First-principles data

Crystal; Symmetry; System; Functional; Result; experiment
B2 PtAl; -; neutral V_Al, 32-atom cell, Pt-rich; PET-OMAD-S (machine-learned potential); formation energy -0.42 eV; -
In; I4/mmm; (001) surface, 9.2 Å film; PBE+rVV10L; work function φ 3.98 eV; In (tetragonal, I4/mmm): work function 4.12 eV
wurtzite ZnO; P63mc; (10-10) surface, 5.7 Å film; PBEsol; calculated electronic band gap 1.28 eV; bulk ZnO (wurtzite, P63mc): band gap 3.2 eV
1T-NbS2; P-3m1; under +1% of biaxial strain in the (0001) plane; LDA (VWN); density of electronic states g(E) within roughly 0.4 eV on either side of the Fermi level 0.517 states/eV per atom; -